Crystal & Case & Method & Remark & Initial-state O 1s core-level shift (CLS) from the mean O binding energy in the defect-free film [eV] & O 1s binding energy shift without final-state effects, relative to the same atom in the absence of the defect [eV] \\
\hline
low-density amorphous structure of InGaZnO$_4$ at 5.53 grams per cubic centimetre & O atom (bonded to 2 In and 2 Zn; to 2 In and 1 Zn without the defect; 3.33 Å from the defect) at an O vacancy (charge +2; the missing O was bonded to 2 In and 1 Ga; nearest metals In at 2.1 Å, In at 2.5 Å, Ga at 2.6 Å, Ga at 3.2 Å and Zn at 3.6 Å) & r2SCAN meta-GGA & not checked against measurements; a learned potential made the glass; includes a lasting rearrangement of the glass; without the cell's charged background, about 0.2 eV higher per unit of positive charge; with the core hole its sign may differ & 0.04 & 0.61 \\